First-principles data

We ran DFT (r2SCAN) on a (110)-oriented surface of DyFe4Al8 intermetallic (I4/mmm) (terminated by 2 Al, with 2 Al and DyFe2 beneath) and found that its vacuum work function is 4.50 eV.

When a N_In center in InGaN2 (indium gallium nitride) (I-42d) (in equilibrium with the phases into which the crystal would decompose) is calculated with r2SCAN with HSE06 band edges, the defect formation energy ΔHD,q (q = +2, EF = EV) is 4.92 eV and the defect formation energy ΔHD,q (q = +1, EF = EV) is 5.45 eV.

We ran r2SCAN+rVV10 with HSE06 band edges on a F_Te center in BiSb7Te12 (C2/m) (site 8j at 0.03 0.38 0.35, in the growth that favours it most) and found that its formation energy (EF = Eg/2) is 1.25 eV.

When a (12-1)-oriented surface of Y11Nb3O24 (yttrium niobium oxide) (P1) (O-terminated, with O, O and 5 O beneath, from the bulk band edges) is calculated with hybrid DFT (HSE06), the E_vac − E_VBM is 7.09 eV.

When a F_S center in AgBaSF (P4/nmm) is calculated with hybrid DFT (HSE06) (remark: further charges may be stable), the (-1/+1) CTL above the VBM is 1.54 eV and the (-1/+1) CTL below the CBM is 0.99 eV.

When a S_Bi center in Bi3In5S12 (bismuth indium sulfide) (C2/m) (site 4i at 0.32 0 0.77, in the growth that favours it most) is calculated with r2SCAN with HSE06 band edges (remark: further charges may be stable), the defect formation energy ΔHD,q (q = +1, EF = EV) is -0.05 eV and the defect formation energy ΔHD,q (q = -1, EF = EV) is 2.47 eV.

When a V_Ni^0 center in TiNiAs (titanium nickel arsenide) (Pnma) (Ni-rich) is calculated with DFT (r2SCAN), the unrelaxed formation energy E_f is 0.67 eV and the ΔM_tot is 0.0 Bohr magnetons.

When a dilute Cu impurity in Pd3Te2 (palladium telluride) (Cmcm) is calculated with DFT (r2SCAN) (remark: it replaces Pd; with a chemical potential of -0.27 eV for the replaced atom), the heat of solution with respect to the pure elemental solute is 0.33 eV.